First-principles data

diamond cubic Si, Ta_i center, lowest-energy configuration for each charge state
functional: DD-r²SCAN
triply degenerate eigenvalue of the elastic dipole tensor (q = +2, EF = Ev, > 0 for dilatation of the crystal): 7.0 eV